Calculated properties

V₅Ni (space group Cmmm)
functional: HSE06
softest optical mode frequency at q = 0 (negative if unstable): 126.8 1/cm